Computed values

HSE06 ΔSCF on r2SCAN geometries run on amorphous indium gallium oxide with an atomic In:Ga ratio of 3:1, In atom (with a share of the trapped electrons; neighbours O at 2.11, 2.21, 2.23 and 2.24 Å; nearest metal In at 2.81 Å; 2.28 Å from the defect) at an O vacancy holding one H (charge -1; as H on metal; the missing O was bonded to 4 In; nearest metals In at 2.0 Å, In at 2.3 Å, In at 2.3 Å, In at 2.3 Å and In at 3.6 Å) (remark: not checked against measurements; a learned potential made the glass; it may ionize in a larger cell; metals trap two of the electrons, and in HSE06 such forms are almost never as stable as charge +1; without the cell's charged background, about 0.2 eV higher per unit of positive charge) finished: In 3d chemical shift in binding energy, referenced to the average of all In sites in the defect-free film = -0.64 eV
r²SCAN run on a-InGaZnO (In:Ga:Zn = 2:3:1), Ga atom (bonded to 4 O; 3.67 Å from the defect) at an O vacancy (charge +2; the missing O was bonded to 2 In and 2 Ga; nearest metals Ga at 2.4 Å, In at 2.5 Å, Ga at 2.6 Å, In at 2.9 Å and In at 3.6 Å) (remark: not checked against measurements; a learned potential made the glass; without the cell's charged background, about 0.2 eV higher per unit of positive charge; with the core hole its sign may differ) finished: Ga 1s BE shift (initial state only) vs. mean Ga BE of the defect-free film = -0.32 eV, initial-state ΔBE(Ga 1s) vs. the same atom without the defect = 0.25 eV
HSE06 run on monoclinic ZrO2 (space group P21/c), Ti on Zr's site next to interstitial O, charge -1, spin 1/2, about C1 symmetry, nucleus: Zr with 8 O at 2.07 to 2.35 Å, 2.13 Å from the atom with the most spin (remark: this charge is never the stable one) finished: ⁹¹Zr quadrupole coupling constant CQ = 25.5 MHz, EFG asymmetry parameter η = 0.05, atomic spin population (Voronoi partitioning) = -0.018 electrons, s-projected spin magnetization within the atom's PAW sphere = -0.004 electrons, p-orbital spin population in the atom's PAW sphere = -0.001 electrons, d-orbital spin population in the atom's PAW sphere = -0.014 electrons
r²SCAN run on a-InGaZnO (In:Ga:Zn = 3:2:1), O atom (bonded to 2 In and 1 Ga; 3.67 Å from the defect) at interstitial H (charge -1; as H on metal; nearest metals In at 1.8 Å, Ga at 2.0 Å, Zn at 2.0 Å, Ga at 2.8 Å and Ga at 3.1 Å) (remark: not checked against measurements; a learned potential made the glass; usually not the lowest form at this charge; without the cell's charged background, about 0.2 eV higher per unit of positive charge; with the core hole its sign may differ) finished: O 1s BE shift (initial state only) vs. mean O BE of the defect-free film = 0.12 eV, initial-state ΔBE(O 1s) vs. the same atom without the defect = 0.24 eV
r²SCAN run on monoclinic hafnium(IV) oxide (space group P21/c), Ti–Al defect pair (Ti_{Hf}–Al_{Hf}), net charge -1 e finished: O Bader charge (mean of 2 atoms, 1.2 Å from defect centre) = -1.31 e, net Bader charge of one oxygen atom located 2.3 Å from the centre of the defect = -1.23 e, net Bader charge of one oxygen atom located 2.5 Å from the centre of the defect = -1.41 e, net Bader charge of one oxygen atom located 2.6 Å from the centre of the defect = -1.39 e, net Bader charge of one oxygen atom located 2.7 Å from the centre of the defect = -1.33 e, O QTAIM charge (single atom, 3.0 Å from the defect centre, lower-valued of 2 site types there) = -1.44 e
r2SCAN+rVV10 run on dehydrated a-SiO2 surface carrying free OH groups (1.4 per nm²) alongside strained, exposed Si atoms, C atom (bonded to H and 2 C; one of 5 alike) of intact adsorbed SiPh(OMe)3, surface concentration Γ = 0.69 nm⁻² (remark: one small patch, and a learned potential made the glass; the surface is metastable, as it has a lower form; at best metastable, as a reacted form is lower) finished: C–H bond length = 1.08 Å, bond distance R(C–C) = 1.39 Å, z coordinate relative to the highest non-hydrogen atom of the slab without adsorbate = 3.4 Å
PBEsol run on InGaZnO4 (amorphous, surface OH: 6.9 nm⁻²), band of the symmetric Si-O stretch of O bonded to Ga and Si (mixed with the Ga-O stretch of O bonded to Ga and Si; one mode per cell) at the reacting site after the step O-H* + O-Si(SiCl3)Cl2* → (O)2Si(SiCl3)Cl* + HCl (earlier: Si2Cl6 binds at O-H and loses Cl as HCl; SiCl3 = trichlorosilyl), cell covering 1.2 square nanometres (remark: one small patch, and a learned potential made the glass; another conformer than in r2SCAN+rVV10; the product may have lower forms) finished: average bond length for the stretching mode = 1.618 Å
r²SCAN run on amorphous indium gallium oxide with an atomic In:Ga ratio of 1:5, Ga atom (bonded to 5 O; 3.34 Å from the defect) at an O vacancy holding two H (charge +2; as one H on metal and a hydroxyl; the missing O was bonded to 3 Ga; nearest metals Ga at 1.8 Å, Ga at 2.1 Å, Ga at 2.1 Å, Ga at 3.1 Å and Ga at 3.6 Å) (remark: such values missed their lab check; a learned potential made the glass) finished: ⁷¹Ga quadrupolar coupling constant C_Q = 24.3 MHz, EFG asymmetry parameter η = 0.17
TASK run on vacancy on the P site near the interface of HfO2 and In-terminated InP (001), 4.9 Å into the InP from interface 2, the lower cation-terminated (001) face of InP against HfO2, at a site bonded to 4 In (remark: one site in one model; the same calculation in HSE06 missed its lab check) finished: U_eff = E(q+1) + E(q−1) − 2E(q) at q = 0 = -0.32 eV, U_eff = E(q+1) + E(q−1) − 2E(q) at q = -1 = 1.18 eV
HSE06 run on wurtzite indium mononitride (space group P63mc), Pb atom occupying an In lattice site finished: minimum Pb–N interatomic distance in charge state +1 = 2.17 Å, lead displacement from the lattice site in the +1 charge state = 0.01 Å
RPBE run on a single Ag adatom at an A step (with a square microfacet) of Ti(0001) (remark: the same calculation in r2SCAN+rVV10 missed its lab check on metal adatoms) finished: adatom adsorption energy at the lower step edge, referenced to the isolated atom (negative if bound) = -2.770 eV
r²SCAN run on amorphous indium gallium oxide with an atomic In:Ga ratio of 1:2, Ga atom (bonded to 4 O; to 5 O without the defect; 1.86 Å from the defect) at an O vacancy with one H 4.3 Å away (charge +1; as H on metal; the missing O was bonded to 1 In and 2 Ga; the metals nearest to the vacant site are Ga at 1.9 Å, In at 2.0 Å, Ga at 2.3 Å, In at 2.9 Å and Ga at 3.5 Å) (remark: not checked against measurements; a learned potential made the glass; without the cell's charged background, about 0.2 eV higher per unit of positive charge; with the core hole its sign may differ) finished: Ga 1s BE shift (initial state only) vs. mean Ga BE of the defect-free film = 0.83 eV, initial-state ΔBE(Ga 1s) vs. the same atom without the defect = 1.21 eV